DFT results

When Li2AgBiCl6 (R3, No. 146) is calculated with optB88-vdW (remark: doubtful: it includes the strain energy of another functional's geometry), the formation enthalpy is -1.43 eV per atom.
When CoNiPd (Imm2, No. 44) is calculated with GAM, the total magnetic moment per atom is 0.99 Bohr magnetons per atom.